Simulation summary

Calculations on a Ni-on-Pt substitution (11-fold site) in Pt2Ge (P31m) (1 out of 18) with DFT-r2SCAN yield a density of states within about 0.4 eV of the Fermi level of 0.225 states/eV per atom. Calculations on a neutral Ge vacancy defect in HfGeO4 (P4/nbm) (48-atom simulation cell) with r2SCAN+D3(BJ) yield a net spin moment of the cell of 0.000 μB and a largest spin moment on one atom of 0.000 μB.